First-principles data

1. RbHS₂O₇ in #14: r2SCAN theoretical minimum vertical gap between the valence and conduction bands 6.25 eV
2. Ag₃(O₂)F₂ in #12: HSE06 theoretical minimum vertical gap between the valence and conduction bands 0.81 eV
3. Cu4GeP8 in I41/a: HSE06 theoretical minimum vertical gap between the valence and conduction bands 2.12 eV, theoretical fundamental gap including spin–orbit effects 1.84 eV
4. CuNBr in #14: HSE06 theoretical minimum vertical gap between the valence and conduction bands 3.52 eV, theoretical fundamental gap including spin–orbit effects 3.51 eV